First-principles data

With r2SCAN, we obtain for BaRh3Cd2 (space group P6/mmm) a theoretical bandgap energy of 0.00 eV.
Calculations on Sb3Se3O (space group P6_3/m) with SevenNet-0 (machine-learned potential) yield a cell volume per atom of 26.6 Å³ per atom.
Calculations on Hf2PtSe6 (space group R-3) with GW (G₀W₀@HSE06) yield a theoretical bandgap energy of 1.78 eV.
Calculations on lead zirconium nitride (PbZrN2) (space group I-42d) with HSE06 yield a cell volume per atom of 18.5 Å³ per atom.
With PBEsol, we obtain for CoIn2GeO6 (space group R3) a DOS near E_F (about ±0.2 eV) of 0.312 states/eV per atom, a spin polarisation of the electronic states near the Fermi level of -98.47 % and a maximum local spin moment of 2.557 μB.
With r²SCAN+rVV10, we obtain for C4Cl3CoO4Si (space group R3) (+0.75% uniaxial strain along [11-20]) an energy relative to the unstrained structure of 0.018 meV per atom and a stress along the uniaxial loading direction (positive for tension) of 0.045 GPa.
Calculations on iron nickel boride (FeNi2B) (space group Pnma) (ε_biax = +1.5% in the (001) plane) with PBEsol+SOC yield a DOS near E_F (about ±0.4 eV) of 0.794 states/eV per atom, a maximum local spin moment of 2.312 μB and a magnitude of the largest atomic orbital magnetic moment of 0.059 μB.
With PBEsol+SOC, we obtain for intermetallic VFePdNi (space group P2/m) a DOS near E_F (about ±0.2 eV) of 0.970 states/eV per atom, a maximum local spin moment of 2.435 μB and a magnitude of the largest atomic orbital magnetic moment of 0.048 μB.
With r2SCAN, we obtain for titanium copper nickel boride (Ti2Cu4Ni2B) (space group I4/mmm) (remark: without LO-TO splitting) an ω_max(Γ) of 606 cm-1.
Calculations on Ba3Ca3CdAu4 (space group Cm) with WC yield a theoretical bandgap energy of 0.00 eV.
With r2SCAN, we obtain for PbMgSeTe (space group Pmn2_1) an E_form of -0.90 eV per atom.
Calculations on MgRu2CoC (space group P4/mmm) with r2SCAN yield an incompressibility of 231 GPa.